PBE run on γ-molybdenum monocarbide, uniaxially strained by -0.5% along [0001] finished: minimum optical phonon frequency ω_min at the Γ point (imaginary modes negative) = 526.8 cm^-1